{"formula": "gas-phase dissociation WF5(NEt2)⁻ → WF4(NEt2)⁻ + F", "xc": "ωB97M-V//ωB97X-D3(BJ)", "remark": "not checked against measurements", "D(0 K) [eV]": 5.53}
{"formula": "the gas-phase dissociation NiF(OH)⁺ → Ni(OH)⁺ + F", "xc": "ωB97M-V//ωB97X-D3(BJ)", "remark": "not checked against measurements", "D(0 K) [eV]": 2.37}
{"formula": "the gas-phase dissociation Ge(SH)3⁻ → Ge(SH)2⁻ + SH", "xc": "ωB97M-V//ωB97X-D3(BJ)", "remark": "not checked against measurements", "D(0 K) [eV]": 3.26}
{"formula": "loss of H⁺ from gas-phase ReH3⁺ leaving neutral ReH2", "xc": "ωB97M-V//ωB97X-D3(BJ)", "remark": "not checked against measurements; a ground state's spin is unsure", "D(0 K) [eV]": 8.41}
{"formula": "the gas-phase dissociation Rh(acac)(C2H4)⁻ → Rh(C2H4)⁻ + acac", "case": "acac: acetylacetonato", "xc": "ωB97M-V//ωB97X-D3(BJ)", "remark": "not checked against measurements; spin-contaminated", "D(0 K) [eV]": 4.12}
{"formula": "dissociation of gaseous AlH(NCO)⁻ into AlH⁻ and NCO", "xc": "ωB97M-V//ωB97X-D3(BJ)", "remark": "not checked against measurements", "D(0 K) [eV]": 5.28}
{"formula": "breakup of the free negative ion WH5⁻ into WH4 and H⁻ fragments", "xc": "ωB97M-V//ωB97X-D3(BJ)", "remark": "not checked against measurements", "D(0 K) [eV]": 3.00}
{"formula": "gas-phase dissociation BMe2(SMe)⁺ → BMe(SMe) + CH3⁺", "xc": "ωB97M-V//ωB97X-D3(BJ)", "remark": "not checked against measurements", "D(0 K) [eV]": 5.18}
{"formula": "gas-phase dissociation Pd(allyl)F⁺ → Pd(allyl)⁺ + F", "xc": "ωB97M-V//ωB97X-D3(BJ)", "remark": "not checked against measurements", "D(0 K) [eV]": 1.84}
{"formula": "dissociation of FeH2⁻ into FeH⁻ and H in the gas phase", "xc": "ωB97M-V//ωB97X-D3(BJ)", "remark": "not checked against measurements", "D(0 K) [eV]": 3.11}
{"formula": "the gas-phase dissociation Ru(CO)3(PMe3)⁺ → Ru(CO)3⁺ + PMe3", "xc": "ωB97M-V//ωB97X-D3(BJ)", "remark": "not checked against measurements; far from the other functionals", "D(0 K) [eV]": 2.96}
{"formula": "gas-phase dissociation GaMe(SiMe3)⁻ → Ga(SiMe3) + CH3⁻", "xc": "ωB97M-V//ωB97X-D3(BJ)", "remark": "not checked against measurements", "D(0 K) [eV]": 2.85}
{"formula": "dissociation of PO2⁻ into PO⁻ and O in the gas phase", "xc": "ωB97M-V//ωB97X-D3(BJ)", "remark": "not checked against measurements", "D(0 K) [eV]": 7.49}
{"formula": "the gas-phase dissociation Li(allyl)⁻ → Li⁻ + allyl", "xc": "ωB97M-V//ωB97X-D3(BJ)", "remark": "not checked against measurements; more diffuse functions might bind the anion more", "D(0 K) [eV]": 1.81}
{"formula": "gas-phase dissociation ZnCl2(AsH3)⁺ (in loosely held pieces) → ZnCl2 + AsH3⁺", "xc": "ωB97M-V//ωB97X-D3(BJ)", "remark": "not checked against measurements; DFT may falsely share the charge between the ion's pieces", "D(0 K) [eV]": 0.57}
{"formula": "gas-phase dissociation HfCpBr2⁻ → HfCpBr⁻ + Br", "xc": "ωB97M-V//ωB97X-D3(BJ)", "remark": "not checked against measurements; a ground state's spin is unsure", "D(0 K) [eV]": 4.61}
{"formula": "dissociation of TeHBr⁻ into TeH⁻ and Br in the gas phase", "xc": "ωB97M-V//ωB97X-D3(BJ)", "remark": "not checked against measurements", "D(0 K) [eV]": 1.81}
{"formula": "the gas-phase dissociation SiF2Br2⁻ → SiFBr2⁻ + F", "xc": "ωB97M-V//ωB97X-D3(BJ)", "remark": "not checked against measurements", "D(0 K) [eV]": 4.43}
{"formula": "dissociation of MoO2F⁻ into MoO2⁻ and F in the gas phase", "xc": "ωB97M-V//ωB97X-D3(BJ)", "remark": "not checked against measurements", "D(0 K) [eV]": 6.10}
{"formula": "dissociation of TeCl2⁻ into TeCl⁻ and Cl in the gas phase", "xc": "ωB97M-V//ωB97X-D3(BJ)", "remark": "not checked against measurements", "D(0 K) [eV]": 2.89}
{"formula": "the gas-phase dissociation MoO2Cl2(OMe2)⁻ (in loosely held pieces) → MoO2Cl2⁻ + Me2O", "xc": "ωB97M-V//ωB97X-D3(BJ)", "remark": "not checked against measurements", "D(0 K) [eV]": 0.25}
{"formula": "the gas-phase dissociation Cu(acac)(PH3)⁺ → Cu(acac) + PH3⁺", "case": "acac: acetylacetonato", "xc": "ωB97M-V//ωB97X-D3(BJ)", "remark": "not checked against measurements; the double hybrid and the other functionals disagree", "D(0 K) [eV]": 3.96}
{"formula": "gas-phase dissociation Cr(acac)⁺ → Cr + acac⁺ (rearranged)", "case": "acac: acetylacetonato", "xc": "ωB97M-V//ωB97X-D3(BJ)", "remark": "not checked against measurements", "D(0 K) [eV]": 6.21}
{"formula": "dissociation of gaseous AsCl2(SH)⁻ into AsCl2⁻ and SH", "xc": "ωB97M-V//ωB97X-D3(BJ)", "remark": "not checked against measurements; a ground state's spin is unsure", "D(0 K) [eV]": 2.53}
{"formula": "the gas-phase dissociation C5F10O⁺ → CF3C(O)C(CF3)2 + F⁺", "case": "parent molecule: perfluoro(3-methyl-2-butanone)", "xc": "ωB97M-V//ωB97X-D3(BJ)", "remark": "not checked against measurements", "D(0 K) [eV]": 10.71}
{"formula": "the gas-phase dissociation ZrCl4(NMe3)⁻ → ZrCl3(NMe3) + Cl⁻", "xc": "ωB97M-V//ωB97X-D3(BJ)", "remark": "not checked against measurements", "D(0 K) [eV]": 2.40}
{"formula": "gas-phase dissociation Ir(Me-amd)(CO)2⁺ → Ir(CO)2⁺ + Me-amd", "case": "Me-amd: N,N'-dimethylacetamidinato", "xc": "ωB97M-V//ωB97X-D3(BJ)", "remark": "not checked against measurements; a ground state's spin is unsure", "D(0 K) [eV]": 5.40}
{"formula": "gas-phase dissociation MgCl(OSiMe3)⁺ → MgCl⁺ + OSiMe3", "xc": "ωB97M-V//ωB97X-D3(BJ)", "remark": "not checked against measurements", "D(0 K) [eV]": 3.62}
{"formula": "gas-phase dissociation ClNO2⁺ (in loosely held pieces) → NO2 + Cl⁺", "xc": "ωB97M-V//ωB97X-D3(BJ)", "remark": "not checked against measurements", "D(0 K) [eV]": 3.57}
{"formula": "gas-phase dissociation Si(NH2)(NMe2)⁺ → Si(NMe2)⁺ + NH2", "xc": "ωB97M-V//ωB97X-D3(BJ)", "remark": "not checked against measurements", "D(0 K) [eV]": 2.54}
{"formula": "the gas-phase dissociation Ta(NtBu)(NH2)⁺ → Ta(NtBu) + NH2⁺", "xc": "ωB97M-V//ωB97X-D3(BJ)", "remark": "not checked against measurements", "D(0 K) [eV]": 8.79}
{"formula": "dissociation of TeO2F⁻ into TeOF⁻ and O in the gas phase", "xc": "ωB97M-V//ωB97X-D3(BJ)", "remark": "not checked against measurements", "D(0 K) [eV]": 4.80}